Computed values

When ordered Hf0.75Zr0.25O2 [P-42m, no. 111] (-3.6% biaxial strain in the (001) plane) is calculated with DFT-PBEsol, the E_strained − E_unstrained is 57.62 meV/atom and the ⟨σ_∥⟩ (tension positive) is -24.27 GPa.
We ran PBE+D3(BJ) on Hf2SSe3 [P3m1] (+2% biaxial strain in the (0001) plane) and found that its E_strained − E_unstrained is 8.184 meV/atom and its ⟨σ_∥⟩ (tension positive) is 2.753 GPa.
We ran PBE+rVV10L on marcasite-type RuTe2 [Pnnm] (+3.6% uniaxial strain along [100]) and found that its E_strained − E_unstrained is 11.49 meV/atom and its uniaxial normal stress (compression negative) is 4.467 GPa.
We ran PET-OMat-S (machine-learned potential) on Hf1 Ni2 O6 Ti1 [R3, no. 146] (-1.6% biaxial strain in the (0001) plane) and found that its E_strained − E_unstrained is 6.620 meV/atom and its ⟨σ_∥⟩ (tension positive) is -6.041 GPa.